Computed values

MnZr3N (space group Cmcm, orthorhombic)
functional: DFT-r2SCAN
remark: With all its spins parallel, the crystal lies 41 meV per spin above this order in r2SCAN, which is far less than in the model. So its spins don't follow the model, and none of these values can be relied on
mean local plus induced spin moment per Mn atom: 3.27 μB

WMnYNaO6 (space group P2_1, monoclinic)
functional: r2SCAN+U
mean local plus induced spin moment per Mn atom: 5 μB

Cu2Ba3O4F2 (space group I4/mmm, tetragonal)
functional: DFT-r2SCAN
mean local plus induced spin moment per Cu atom: 0.59 μB

UGd2N4 (space group Pbam, orthorhombic)
functional: DFT-r2SCAN
mean local plus induced spin moment per Gd atom: 7 μB

MnZn2S3 (space group Cc, monoclinic)
functional: DFT-r2SCAN
mean local plus induced spin moment per Mn atom: 4.92 μB

VCoTlS3 (space group P2_1/m, monoclinic)
functional: DFT-r2SCAN
mean local plus induced spin moment per Co atom: 2.23 μB
mean local plus induced spin moment per V atom: 1.66 μB

AgCoLa2N (space group P4/mmm, tetragonal)
functional: DFT-r2SCAN
mean local plus induced spin moment per Co atom: 1.19 μB

MgFeGaO4 (space group Imma)
functional: r2SCAN+U
mean local plus induced spin moment per Fe atom: 5 μB

FeZn2TeO6 (space group P1, triclinic)
functional: r2SCAN+U
mean local plus induced spin moment per Fe atom: 4 μB

MgFeSn4 (space group I4/mcm)
functional: DFT-r2SCAN
mean local plus induced spin moment per Fe atom: 1.71 μB

C16H26Cl2CoN2O2 (space group P-1, triclinic)
functional: r2SCAN+rVV10
mean local plus induced spin moment per Co atom: 3 μB

MoScSr2O6 (space group P2_1/c, monoclinic)
functional: r2SCAN+U
mean local plus induced spin moment per Mo atom: 1 μB

MoRhO4 (space group I4_1md, tetragonal)
functional: r2SCAN+U
mean local plus induced spin moment per Mo atom: 1 μB

double perovskite RuErSr2O6
functional: DFT-r2SCAN
mean local plus induced spin moment per Ru atom: 2.91 μB

clinopyroxene CoCaSi2O6
functional: r2SCAN+U
mean local plus induced spin moment per Co atom: 3 μB

trirutile Ta2CrO6 (space group P4_2/mnm, tetragonal)
functional: DFT-r2SCAN
mean local plus induced spin moment per Cr atom: 3.99 μB

FeMg2BiO6 (space group R3, rhombohedral)
functional: r2SCAN+U
mean local plus induced spin moment per Fe atom: 5 μB

InV2 (space group I4/mmm, tetragonal)
functional: DFT-r2SCAN
remark: With all its spins parallel, the crystal lies 19 meV per spin above this order in r2SCAN, which is far less than in the model. So its spins don't follow the model, and none of these values can be relied on
mean local plus induced spin moment per V atom: 1.51 μB

HfCo2Ir (space group P4/mmm)
functional: DFT-r2SCAN
remark: With all its spins parallel, the crystal lies 12 meV per spin above this order in r2SCAN, which is far less than in the model. So its spins don't follow the model, and none of these values can be relied on
mean local plus induced spin moment per Co atom: 1.28 μB

Co2ZnCl6 (space group C2/c, monoclinic)
functional: r2SCAN+U+rVV10
mean local plus induced spin moment per Co atom: 3 μB

Sc2HfZn5 (space group I4/mmm)
functional: DFT-r2SCAN
mean local plus induced spin moment per Sc atom: 0.27 μB

Mn4Cu3LaO12 (space group Im-3, cubic)
functional: DFT-r2SCAN
mean local plus induced spin moment per Mn atom: 2.49 μB

Mo2MnO8 (space group P-1, triclinic)
functional: r2SCAN+U+rVV10
mean local plus induced spin moment per Mn atom: 3 μB

Rb2AgVBr6 (space group C2/m)
functional: r2SCAN+U+rVV10
mean local plus induced spin moment per V atom: 2 μB

FeNiBaF7 (space group Cc, monoclinic)
functional: r2SCAN+U
mean local plus induced spin moment per Ni atom: 2 μB
mean local plus induced spin moment per Fe atom: 5 μB

RhNiO2 (space group R-3m, rhombohedral)
functional: DFT-r2SCAN
mean local plus induced spin moment per Ni atom: 1.2 μB
mean local plus induced spin moment per Rh atom: 0.97 μB

CoNiAc2O6 (space group R-3, rhombohedral)
functional: DFT-r2SCAN
mean local plus induced spin moment per Ni atom: 1.59 μB
mean local plus induced spin moment per Co atom: 1.4 μB

SnMnGeO5 (space group C2/c, monoclinic)
functional: r2SCAN+U
mean local plus induced spin moment per Mn atom: 5 μB

K3Cu2MnCl9 (space group P-3m1)
functional: DFT-r2SCAN
mean local plus induced spin moment per Mn atom: 2.99 μB

In4CuEu (space group Cmcm, orthorhombic)
functional: r2SCAN+U
mean local plus induced spin moment per Eu atom: 7.09 μB

RuSrO4 (space group I4_1/amd, tetragonal)
functional: DFT-r2SCAN
mean local plus induced spin moment per Ru atom: 2 μB

BiSc4Sb2 (space group I-42d, tetragonal)
functional: DFT-r2SCAN
mean local plus induced spin moment per Sc atom: 0.74 μB